Simulation summary

With PBE, we obtain for Ga3Ge2(10-11) in R-3m (t_film = 5.3 Å) a workfunction of 4.03 eV. Calculations on a sheet of WMoO4 in Cm (1 layer) with LDA yield a calculated minimum vertical band gap of 1.709 eV. Calculations on CuO2Sn in P4mm with rev-vdW-DF2 yield a unit cell dimension a of 3.850 Å, a c lattice constant of 4.195 Å, a mass density of 5.723 g/cm3, an average nearest-neighbor distance ⟨d_NN⟩ of 2.031 Å and a mean interlayer distance of 4.195 Å. Calculations on AgLiMg2(110) in Fm-3m (t_film = 4.7 Å) with WC yield a density of states within about 0.2 eV of the Fermi energy of 0.585 states/eV per atom. With EAM (force field), we obtain for AgCoCu2(110) in P4/mmm (t_film = 7.6 Å) an E_surf of 1.38 J/m^2. With PBE+D3, we obtain for an isolated sheet of Ga2SSe in P-3m1 (3-layer) a calculated energy band gap of 1.57 eV. With PET-MAD-S 1.6 (machine-learned potential), we obtain for BiPd(10-10) in P63/mmc (t_film = 11.1 Å) an E_surf of 0.67 J/m^2. With PET-MAD-S 1.6 (machine-learned potential), we obtain for HfZr2Ti2N5 in Immm a G_Hill of 138.4 GPa, a polycrystalline Young's modulus (Hill) of 344.8 GPa, a maximum phonon frequency at Γ (simulation cell) of 560.0 1/cm and a mixing energy relative to HfZr4N5 and HfTi4N5 in the Immm structure of 37.20 meV per atom.